Simulation summary

Crystal & Space group & Method & Mean atomic volume [Å³/atom] \\
\hline
ordered Ag2CdSi0.5Ge0.5S4 & #6 & GGA-PBEsol & 21.9 \\
AsBiCa2Cd & #36 & N12 & 27.3 \\